Computed values

Co₄Yb₅Si₁₄ (P2₁/c, no. 14) was studied in r²SCAN, where its average net Bader charge per Yb atom equals 1.42 e, its average net Bader charge per Co atom equals -0.66 e and its average net Bader charge per Si atom equals -0.32 e. Within r²SCAN, InPt₂Mg₂ (Immm, no. 71) is found to have an average net Bader charge per Mg atom of 1.61 e, an average net Bader charge per Pt atom of -1.79 e and an average net Bader charge per In atom of 0.38 e. Within r²SCAN+U, FeMn₂BaSi₂O₉ (C2, no. 5) is found to have an average net Bader charge per Ba atom of 1.66 e, an average net Bader charge per Mn atom of 1.70 e, an average net Bader charge per Fe atom of 1.92 e, an average net Bader charge per Si atom of 3.32 e and an average net Bader charge per O atom of -1.51 e. Within r²SCAN+rVV10, Bi₄Cu₂YLa (P4mm, no. 99) is found to have an average net Bader charge per La atom of 1.44 e, an average net Bader charge per Y atom of 1.65 e, an average net Bader charge per Cu atom of -0.22 e and an average net Bader charge per Bi atom of -0.66 e. RhNb (P4/mmm, no. 123) was studied in r²SCAN, where its average net Bader charge per Nb atom equals 1.03 e and its average net Bader charge per Rh atom equals -1.03 e. Within r²SCAN+rVV10, C₄H₆FKN₂O₆S (P1̄, no. 2) is found to have an average net Bader charge per K atom of 0.90 e, an average net Bader charge per C atom of 1.11 e, an average net Bader charge per O atom of -1.32 e, an average net Bader charge per N atom of -1.31 e, an average net Bader charge per H atom of 0.42 e and an average net Bader charge per S atom of 3.37 e. Within r²SCAN, Ir₄Tb₅Ge₁₀ (P4/mbm, no. 127) is found to have an average net Bader charge per Tb atom of 1.61 e, an average net Bader charge per Ir atom of -1.32 e and an average net Bader charge per Ge atom of -0.28 e. delta-MoN (P63mc) was studied in r²SCAN, where its average net Bader charge per Mo atom equals 1.48 e and its average net Bader charge per N atom equals -1.48 e. Bi₂RhMg₆ (Immm, no. 71) was studied in r²SCAN+rVV10, where its average net Bader charge per Mg atom equals 1.46 e, its average net Bader charge per Rh atom equals -4.21 e and its average net Bader charge per Bi atom equals -2.27 e. Nb2V3Mo3 (Immm) was studied in r²SCAN, where its average net Bader charge per Nb atom equals 0.14 e, its average net Bader charge per V atom equals 0.58 e and its average net Bader charge per Mo atom equals -0.68 e. Within r²SCAN, La2Pt4B (P21/m) is found to have an average net Bader charge per La atom of 1.70 e, an average net Bader charge per Pt atom of -0.96 e and an average net Bader charge per B atom of 0.43 e. Within r²SCAN+rVV10, HfPu₂Sr₃As₆ (C2/m, no. 12) is found to have an average net Bader charge per Sr atom of 1.41 e, an average net Bader charge per Pu atom of 1.60 e, an average net Bader charge per Hf atom of 1.89 e and an average net Bader charge per As atom of -1.55 e.